{"compound": "Heusler Fe2MnSi", "system": "-2% biaxial strain in the (001) plane", "method": "DFT-r2SCAN", "electronic DOS in a window of about ±0.2 eV centered on the Fermi energy [states/eV per atom]": 0.875, "mean Fermi speed [10⁵ m/s]": 3.129, "electron spin polarization in an energy window around EF [%]": -27.71, "highest spin moment of any atom [μ_B]": 2.561}
{"compound": "AgCuPS4", "space_group": "I-4", "system": "+1.5% biaxial strain in the (001) plane, other dimensions held", "method": "DFT (LDA)", "computed band gap [eV]": 0.0}
{"compound": "Al4GaAs5", "space_group": "#119", "system": "-1% uniaxial strain along [110]", "method": "DFT-r2SCAN", "average volume per atom [Å^3/atom]": 23}
{"compound": "MgPt2", "space_group": "Fd-3m", "system": "on the lattice of MgNi2", "method": "DFT-PBEsol", "bulk elastic modulus [GPa]": 613}